Compound, Space group, Case, Functional, Remark, Density of states within about 0.2 eV of the Fermi level [states/eV per atom]
RuZn2Si, P63/mmc, "(10-10) surface, 3.4 Å film", r²SCAN+SOC, doubtful, 0.405